Computed values

HSE06+SOC run on Si₁₋ₓGeₓ (x = 0.4375)/Si₁₋ₓGeₓ (x = 0.0625) interface on a (001) Si₀.₇₅Ge₀.₂₅ substrate finished: electron barrier from the first layer into the second = -0.261 eV, hole barrier from the first layer into the second = 0.303 eV, computed first layer's gap = 0.936 eV, computed second layer's gap = 0.978 eV